Calculated properties

gallium nitride, iron–nitrogen defect pair (Fe_Ga–Nᵢ), charge +1, spin 5/2, about C1 symmetry, nucleus: Ga with 4 N at 1.90 to 2.01 Å, 3.47 Å from the atom with the most spin by r²SCAN on HSE06 geometries (remark: a state with opposed spins is lower; not HSE06's ground state) → nuclear quadrupole coupling constant (NQCC) of gallium-69 48.1 MHz, Voronoi spin population of the atom 0.038 electrons